La2N (R-3m) by r²SCAN+rVV10 -> hyperbolic bandwidth 0.00 eV, mean ε2 over 800–2500 nm (interband only, no Drude term) 30
Fr2LiPd3F12 (R-3m) by DFT-r2SCAN -> NV (300 K) 7.6e+19 per cm³, splitting between the top valence band and the next same-spin band 0.64 eV, energy spacing ΔE between the α- and β-spin valence-band tops 0.07 eV
AgAuZn2 (Cm) by DFT-r2SCAN -> interband imaginary permittivity ε″ at 3 eV 10, interband imaginary permittivity ε″ at 5 eV 3.7
Cs3Cd2SnCl9 (P-3m1) by r²SCAN+rVV10 -> E_above_hull 6 meV per atom, crystal binding energy relative to isolated atoms 3.16 eV/atom, mass per unit volume 3.91 g/cc, ΔEf with SOC -1.808 eV/atom
SrAgIn (Imm2) by DFT-r2SCAN -> per-atom electron population of the occupied Ag(4d) states 9.8, centroid of the occupied Ag 4d PDOS (EF = 0) -4.79 eV, per-atom electron population of the occupied In(5s) states 1.5, centroid of the occupied In 5s PDOS (EF = 0) -5.37 eV, per-atom electron population of the occupied In(5p) states 2.9, centroid of the occupied In 5p PDOS (EF = 0) -1.62 eV
Ba5H(BO3)3 (C2221) by r²SCAN shifted to the HSE06 gap -> index of refraction along a at a wavelength of 589 nm 1.78, refractive index n along [010] at λ = 589 nm 1.78, refractive index n in the crystallographic c direction at λ = 589 nm 1.77
Ga27As26N (F-43m) by DFT-r2SCAN -> energy offset between the first and second valence bands 0.00 eV
RhPtCu3 (C2/m) by DFT-r2SCAN -> g(EF) 0.61 per eV per atom
FrYbSe2 (R-3m) by r²SCAN+rVV10 -> formation enthalpy -1.77 eV/atom
Cs2RbCeCl6 (Fm-3m) by DFT-HSE06 -> magnitude of the largest Ce magnetic moment within atomic spheres 0.98 Bohr magnetons
Hg2Cd2ZnTe5 (I-4m2) by DFT-HSE06 -> calculated minimum direct band gap 0.88 eV, calculated Eg (with SOC) 0.58 eV, calculated direct gap Eg,dir with spin-orbit coupling included 0.58 eV
Mg3Rh2Au (Cmmm) by DFT-r2SCAN -> elastic stiffness constant C11 209 GPa, elastic stiffness constant C12 66.5 GPa, elastic stiffness constant C13 85.9 GPa, elastic stiffness constant C22 206 GPa, elastic stiffness constant C23 88.3 GPa, elastic stiffness constant C33 171 GPa
Sc3Mg2Zr2 (Cmmm) by DFT-r2SCAN -> R(450 nm) 57 %, R(550 nm) 56 %, R(633 nm) 57 %, R(650 nm) 57 %
Mg3PdAl3Ge2 (P-62m) by DFT-r2SCAN -> distance between the nearest palladium and aluminum atoms 2.59 Å, distance between the nearest aluminum and germanium atoms 2.60 Å, distance between the nearest magnesium and palladium atoms 2.72 Å
Ba3Sn2VO9 (C2/m) by r²SCAN+U -> site-averaged V spin moment (incl. induced contributions) 1 Bohr magnetons
AgCuIrO4 (Imma) by r²SCAN+U -> g(EF) 0.34 per eV per atom